orthorhombic ordered Ta₀.₅Nb₀.₅Ru (Imma) by SCAN (remark: doubtful: it includes the strain energy of another functional's geometry) → excess enthalpy over a mechanical mixture of Cmmm TaRu and Cmmm NbRu 0.547 meV atom⁻¹